{"compound": "ScZr2Sb2", "space_group": "P4/mbm", "method": "r²SCAN", "shortest Zr–Sb distance [Å]": 2.93, "shortest Sc–Sb distance [Å]": 2.96}
{"compound": "EuC2O2N2", "space_group": "R3c", "method": "r²SCAN", "bulk modulus B_0 [GPa]": 62}